DFT results

monoclinic HfO2 (P21/c), interstitial Ta, charge +3, atom: Hf with 7 O at 2.03 to 2.33 Å and 1 Ta at 2.52 Å, 2.5 Å from the defect
functional: r2SCAN ΔSCF
remark: such values missed their lab check, which had only other elements; the ground state's spin is unsure; the frozen core may make Hf's shifts 10 to 20% too large
initial-state term of ΔE_B(Hf 4f) (defective minus perfect crystal): -0.27 eV